| compound | case | method | remark | result |
|---|---|---|---|---|
| H transfer from adsorbed H$_2$O$_2$ to the surface, leaving adsorbed OOH, on Rh(111) already bearing 1.9 MeCp ligands per square nanometer | 1.57 nm² of surface per periodic cell | RPBE//rev-vdW-DF2 | - | forward activation barrier from the adsorbed reactant 0.59 eV |
| the reaction SiClCH3* → SiCH3* + Cl* on Ni/Si-terminated NiSi(010) (axes b < a < c) | - | rev-vdW-DF2 | this method missed its lab check; the surface itself rearranges; the barrier may be too low, as DFT didn't follow the whole path | forward activation barrier from the adsorbed reactant 0.41 eV |
| loss of one Cl atom from adsorbed HfH(NH$_2$)Cl$_2$ to the Hf/N-terminated HfN(100) surface, leaving HfH(NH$_2$)Cl* and Cl* | - | RPBE//rev-vdW-DF2 | - | forward activation barrier from the adsorbed reactant 0.88 eV |
| reaction AlH(dmap)* → Al(dmap)* + H* on Al/Cu-terminated θ-CuAl2(101) | dmap: 1-dimethylamino-2-propoxide | RPBE//rev-vdW-DF2 | - | forward activation barrier from the adsorbed reactant 0.48 eV |
| the reaction CHCHN* → C2H2* + N* on Al-terminated Ni2Al3(10-11) | - | rev-vdW-DF2 | this method missed its lab check; the surface itself rearranges; a much lower path may exist | forward activation barrier from the adsorbed reactant 1.22 eV |
| decomposition of adsorbed SiBrN(CH$_3$)$_2$ to adsorbed SiN(CH$_3$)$_2$ and adsorbed Br on silicon-terminated HfSi(210) (indexed with b < c < a) | - | r2SCAN+rVV10//rev-vdW-DF2 | the same calculation in rev-vdW-DF2 missed its lab check | forward activation barrier from the adsorbed reactant 0.09 eV |
| the reaction Ta(CH3)3Cl2* → Ta(CH2)(CH3)2Cl2* + H* on Si-terminated TaSi2(10-12) precovered with 6.5 I per nm² | 1.53 nm² cell | r2SCAN+rVV10//rev-vdW-DF2 | the same calculation in rev-vdW-DF2 missed its lab check on clean surfaces' barriers; the surface itself rearranges; an adsorbed state may be short-lived; the layer rearranges into a higher form than its reference, and a lower one may exist; the search may have missed a lower arrangement of the layer | forward activation barrier from the adsorbed reactant 2.41 eV |
| the reaction Ru(cymene)(chd)* → Ru(chd)* + cymene* on Ru(10-11) | chd: 1,3-cyclohexadiene, cymene: p-cymene | optB88-vdW//rev-vdW-DF2 | the same calculation in rev-vdW-DF2 missed its lab check; the program warned about an electronic state; the path may rise further; only an estimate, as no saddle converged | forward activation barrier from the adsorbed reactant 1.25 eV; transition-state energy relative to the gas-phase reactant -0.69 eV |
| elementary step N$_2$O* → NO* + N* on (CH$_3$)$_3$CN-covered Mo(110) with 2.9 preadsorbed (CH$_3$)$_3$CN per nm² | 1.75 nm² of surface per periodic cell | optB88-vdW//rev-vdW-DF2 | the same calculation in rev-vdW-DF2 missed its lab check on clean surfaces' barriers; an adsorbed state may be short-lived; it may split as it lands | forward activation barrier from the adsorbed reactant 0.02 eV |
| surface reaction CH$_3$CH_ads → CH$_3$C_ads + H_ads on C54-type TiSi$_2$(131) terminated by both Si and Ti atoms (axis convention a < b < c) | - | optB88-vdW//rev-vdW-DF2 | the same calculation in rev-vdW-DF2 missed its lab check | forward activation barrier from the adsorbed reactant 0.83 eV |
| reaction Al(C2H5)2(Cp)* → Al(C2H5)(Cp)* + C2H5* on Al-terminated RuAl(100) | - | r2SCAN+rVV10//rev-vdW-DF2 | the same calculation in rev-vdW-DF2 missed its lab check; an adsorbate's ring lies on the surface, and has nearly left its metal | forward activation barrier from the adsorbed reactant 0.84 eV |
| the reaction Si3H8* → SiH3SiHSiH3* + H* on Si-terminated tetragonal MoSi2(112) precovered with 6.5 Br per nm² | 1.24 nm² cell | optB88-vdW//rev-vdW-DF2 | the same calculation in rev-vdW-DF2 missed its lab check on clean surfaces' barriers; the surface itself rearranges; the layer has a lower arrangement that the search missed; the layer rearranges into a higher form than its reference, and a lower one may exist | forward activation barrier from the adsorbed reactant 1.30 eV |